Computed values

Calculations on AgZn4Ga (C2/c) with r²SCAN yield a width of hyperbolic range of 0.00 eV and a mean interband ε2 from 800 to 2500 nm of 70.
Calculations on MgNi2As (Cmcm, #63) with r²SCAN yield a nearest neighbours (Ni–As) of 2.32 Å and a nearest neighbours (Mg–As) of 2.68 Å.